Calculated properties

We ran HSE12s on a two-dimensional structure of C1 Nb2 Se2 [R-3m] (3 layers) and found that its DOS within ~0.2 eV of E_F is 0.200 states/eV per atom. We ran LDA on the (001) Ag1 Sc1 Te2 surface [P-42_1m] (9.1 Å film) and found that its VBM depth below vacuum is 5.52 eV. We ran HISS on the (110) In5 Sr1 Y4 surface [P4/mmm] (5.3 Å film) (remark: doubtful: it includes the strain energy of another functional's geometry) and found that its surface energy is 0.83 J/m^2. We ran optB88-vdW on Ni1 Pd1 Rh4 Zn6 [I4/mmm] (remark: doubtful: it includes the strain energy of another functional's geometry) and found that its ΔH_f is -0.38 eV/atom. We ran SOGGA11 on C5 Si2 Ti1 W2 [R3m] and found that its DOS within ~0.4 eV of E_F is 0.400 states/eV per atom. We ran SCAN+rVV10 on a (10-11) film of MgSnP (about 8 Å thick (on the ordered crystal's own axes), with Pb for the outermost Sn) and found that its electron work function is 4.12 eV. We ran HISS+SOC on the (001) Ba1 Sc1 Te3 surface [C2/m] (8.1 Å film) (remark: doubtful: it includes the strain energy of another functional's geometry) and found that its surface energy is 0.41 J/m^2. We ran r2SCAN on Ba2SrMg [P4/mmm] and found that its calculated energy band gap is 0.00 eV. We ran r2SCAN+SOC on neutral antisite Ca on the Mg sublattice in Ca1 Mg1 Sn6 [P4/mmm] (32-atom cell, from the pure elements) (remark: doubtful: it includes the strain energy of another functional's geometry) and found that its defect formation enthalpy ΔH_f is -1.94 eV. We ran MACE-MPA-0 (machine-learned potential) on La2YNi2B2N3 [I4/mmm] and found that its min. optical phonon freq. at Γ (imag. as negative) is -86.76 cm^-1. When Sn on the Zn site in Ni9 Sb2 Zn1 [P4/mmm] (1 in 4) is calculated with r2SCAN, the substitution energy is 0.14 eV. We ran PBEsol+DMFT on the (010) Ag1 Co1 F4 surface [Cmmm] (10.9 Å film) (remark: not the ground state) and found that its largest screened d-shell local moment in the paramagnetic phase is 2.837 μ_B and its maximum equal-time d-shell moment is 2.866 μ_B.